DFT results

At the r2SCAN level, the (11-20) surface of RbScTe2 (R-3m) (6.4 Å film) shows a CBM depth below vacuum of 3.13 eV.
According to r2SCAN, the (11-20) surface of Ba2SnTe3 (P-3m1) (7.1 Å film) has a CBM depth below vacuum of 2.91 eV.
At the LDA level, the (0 1 0) surface of MgZn3SeTe3 (Cm) (10.7 Å film) shows a CBM depth below vacuum of 3.92 eV.
At the BEEF-vdW level, the (1 0 0) surface of SrZnO2 (Pnma) (14.5 Å film) (remark: doubtful: the cells may differ in a second way, such as a distortion that only some of them made, so their differences needn't come from the stated change) shows a CBM depth below vacuum of 4.27 eV.
At the r2SCAN level, the (1 1 0) surface of Zn2SeTe (I-42d) (6.2 Å film) shows a CBM depth below vacuum of 3.55 eV.
At the PBEsol level, the (001) surface of CsAuSe2S (C2/c) (14.1 Å film) shows a CBM depth below vacuum of 3.40 eV.
At the HSE12 level, the (11-20) surface of In4P3As (R3m) (10.5 Å film) shows a CBM depth below vacuum of 3.79 eV.
According to MVS, the (11-20) surface of Y2CN2O2 (P-3m1) (7.4 Å film) has a CBM depth below vacuum of 0.92 eV.
At the PBEsol level, the (010) surface of RbO3 (P21/c) (11.3 Å film) shows a CBM depth below vacuum of 3.83 eV.
At the r2SCAN level, the (1 0 1) surface of AgTlI2 (I4/mcm) (11.1 Å film) shows a CBM depth below vacuum of 3.54 eV.
At the HSE03 level, the (1 0 1) surface of ThCr2Si2-type RbCo2Se2 (11.0 Å film) (remark: doubtful) shows a CBM depth below vacuum of 3.95 eV.
According to HSE06, the (1 0 0) surface of Cs5AuBr4 (I4/mmm) (10.2 Å film) has a CBM depth below vacuum of 1.38 eV.
According to PBEsol, the (0 1 0) surface of La2SnO5 (Pbam) (9.7 Å film) has a CBM depth below vacuum of 2.06 eV.
At the r2SCAN+D3(BJ) level, a free-standing 2D crystal of In2Te5 (C2/m) (2 layers) shows a CBM depth below vacuum of 3.99 eV.
According to HSE06, the (100) surface of Cs2OsO2Cl4 (I4/mmm) (14.4 Å film) has a CBM depth below vacuum of 3.75 eV.
According to r2SCAN, the (010) surface of BaAuBiSe3 (P21/m) (6.4 Å film) (remark: doubtful: the cells may differ in a second way, such as a distortion that only some of them made, so their differences needn't come from the stated change) has a CBM depth below vacuum of 3.42 eV.
At the PBEsol level, the (11-20) surface of BaMgBiH (P3m1) (4.8 Å film) shows a CBM depth below vacuum of 2.80 eV.
According to HSE06, the (11-20) surface of SrHSBr (P63mc) (4.7 Å film) has a CBM depth below vacuum of 2.29 eV.
According to PBEsol, the (0 1 0) surface of MgZn2Te3 (Cc) (6.6 Å film) has a CBM depth below vacuum of 3.54 eV.
At the PBEsol+D3(BJ) level, the (11-20) surface of Na3LaCl6 (R-3) (10.5 Å film) shows a CBM depth below vacuum of 2.86 eV.
At the MS-B86bl level, a free-standing 2D crystal of SnPtO4 shows a CBM depth below vacuum of 4.76 eV.
At the HSE06 level, Vac_Ta^× in a sheet of TaOI2 (32-atom cell) shows a CBM depth below vacuum of 4.91 eV.
According to HSE12s+SOC, the (11-20) surface of LaTlSeTe (R3m) (4.5 Å film) has a CBM depth below vacuum of 2.71 eV.
According to HLE17, the (1 1 0) surface of Cd3HgSe4 (Pmc21) (11.3 Å film) has a CBM depth below vacuum of 5.36 eV.